compound	space group	case	functional	mass-weighted displacement ΔQ between the charge states (+1/0) [amu^½ Å]	largest displacement of an atom between the charge states (+1/0) [Å]
orthorhombic HfO2	Pca21, no. 29	Ta dopant on a Hf site (Ta_Hf), net spin 0 μB at charge +1 and 1 μB at charge 0	DFT-HSE06	1.57	0.12